{"formula": "VFeP", "sg": "Pnma", "xc": "r2SCAN meta-GGA", "magnetization M [μB/atom]": 0.00}
{"formula": "orthorhombic RuNb2Ta3", "sg": "No. 74", "xc": "r2SCAN meta-GGA", "magnetization M [μB/atom]": 0.00}
{"formula": "rhombohedral Al3Fe12Cr2Dy2", "sg": "No. 166", "xc": "r2SCAN meta-GGA", "remark": "4f moments left out", "magnetization M [μB/atom]": 1.40}
{"formula": "BaCeO3", "sg": "Pm-3m", "xc": "HSE06 hybrid DFT", "magnetization M [μB/atom]": 0.00}